First-principles data

When LaMgZnAl (F-43m) is calculated with r²SCAN, the plasma energy is 3.89 eV, the rms Fermi velocity ⟨v_F²⟩^(1/2) is 6.69 ×10⁵ m/s and the resistivity–mean free path product (ρλ) is 23.2 ×10⁻¹⁶ Ω m². We ran r²SCAN on Ti9Ta4Al11 (Cmmm) and found that its Bader partial charge averaged over Ti sites is 0.80 e, its Bader partial charge averaged over Ta sites is -0.51 e and its Bader partial charge averaged over Al sites is -0.47 e. When Sr3Cu4As4 (P-3m1) is calculated with r²SCAN, the C11 is 128 GPa, the C12 is 50.9 GPa, the C13 is 35.6 GPa, the C33 is 104 GPa, the C44 is 24.1 GPa and the C14 is -5.0 GPa. When Mo3Co2N (P4132) is calculated with r²SCAN, the magnetic polarization J is 0.47 T and the spin polarisation at the Fermi level is -53 %. We ran r²SCAN on Pa4CmO10 (R-3m) and found that its enthalpy of formation is -3.85 eV per atom. When Pt9GaSn2 (P4/mmm) is calculated with r²SCAN, the C11 is 306 GPa, the C12 is 190 GPa, the C13 is 188 GPa, the C33 is 306 GPa, the C44 is 81.4 GPa and the C66 is 81.6 GPa. We ran r²SCAN+U on BaBe2MnF8 (C2/m) and found that its magnetic polarization J is 0.35 T. When Ca4Au3 (R-3m) is calculated with r²SCAN, the number of electrons in occupied 5d states per Au atom is 9.8 and the centre of gravity of the occupied Au 5d states with respect to the Fermi energy is -4.85 eV.